DFT results

Q: What does HISS give for a technetium-on-titanium substitution (Tc<sub>Ti</sub>) in rutile (titanium dioxide) (overall spin moment 2 μB when the defect charge is -1, 3 μB when it is -2) (remark: a lower electronic state was found; depends on the cell's size; such values missed their lab check)?
A: The vertical absorption energy for exciting an electron from the defect at charge -2 to the conduction band is 1.89 eV.